DFT results

Q: What does transition-state theory on r²SCAN+rVV10 (no better than guessing on published processes) give for the initial uptake of WCl5 after the inhibitor (dimethylamino)trimethylsilane (100 Pa; a layer with a one-molecule gap in each cell wherever it stays) on bare W(110) versus amorphous SiO2 with 4.1 OH per nm² (precursor at 10 Pa) (remark: this method missed its lab check on sticking probabilities; first steps on ideal surfaces, not a film's selectivity; one patch of a glass that a learned potential made; the slab has a lower form; this approach missed its lab check on selectivity; uptake on W(110) may be too high)?
A: The log10 of the uptake rate on W(110) over that on SiO2 (250 °C) is 2.9.